Simulation summary

| compound | space group | theory | result |
|---|---|---|---|
| CaScLiS3 | C2/m | GGA-PBEsol | lowest zone-center optical phonon frequency (negative if imaginary) 100.7 cm-1; mean clamped-ion dielectric constant 6.847; isotropically averaged refractive index n(λ → ∞) 2.617 |
| ordered Mg0.25Cd0.25Zn0.5 | I-4m2 | GGA-PBEsol | calculated band-gap energy 0.00 eV |